Simulation summary

## tetragonal CdLi2SiSe4 (I-4)
r²SCAN results
density: 4.015 g/cm3
average nearest-neighbor distance ⟨dNN⟩: 2.400 Å
unit-cell edge length a: 5.926 Å
c: 11.08 Å
mean Li-site bond distance (CN = 4): 2.574 Å

## hexagonal InCuTi (P63/mmc)
GGA-PBEsol results
density: 7.748 g/cm3
average nearest-neighbor distance ⟨dNN⟩: 2.656 Å
unit-cell edge length a: 4.426 Å
c: 5.716 Å
mean Ti-site bond distance (CN = 14): 2.918 Å

## rhombohedral Zn2Cd2Be3Te7 (R3m)
r²SCAN results
density: 5.448 g/cm3
average nearest-neighbor distance ⟨dNN⟩: 2.551 Å
unit-cell edge length a: 4.260 Å
c: 74.22 Å
mean distance between the Te site and its first-shell neighbors: 2.593 Å

## Nb3Ru4Al (Cmmm)
r²SCAN results
density: 9.746 g/cm3
average nearest-neighbor distance ⟨dNN⟩: 2.668 Å
unit-cell edge length a: 6.131 Å
unit-cell edge length b: 12.62 Å
c: 3.127 Å
mean distance between the Nb site and its first-shell neighbors: 2.849 Å

## trigonal B6As5N (P31m)
r²SCAN results
density: 5.155 g/cm3
average nearest-neighbor distance ⟨dNN⟩: 1.860 Å
unit-cell edge length a: 5.613 Å
c: 5.354 Å
average nearest-neighbor distance around N (CN = 4): 1.638 Å
average nearest-neighbor distance around As (CN = 4): 2.078 Å

## orthorhombic HgAu2GeS2Te2 (Fmm2)
r²SCAN results
density: 7.547 g/cm3
average nearest-neighbor distance ⟨dNN⟩: 2.459 Å
unit-cell edge length b: 8.749 Å
c: 11.71 Å
mean Au-site bond distance (CN = 4): 2.626 Å

## cubic Hf3CuN4 (Pm-3m)
GGA-PBEsol results
density: 12.32 g/cm3
average nearest-neighbor distance ⟨dNN⟩: 2.226 Å
unit-cell edge length a: 4.452 Å
mean Cu-site bond distance (CN = 6): 2.226 Å

## cubic PbCa3F8 (Pm-3m), (001) biaxial strain, ε = +1.6%
r²SCAN results
density: 4.514 g/cm3
average nearest-neighbor distance ⟨dNN⟩: 2.407 Å
shortest F–X distance (X in the first shell): 2.396 Å
maximum first-shell bond length around fluorine: 2.932 Å
out-of-plane strain normal to (001): -1.064 %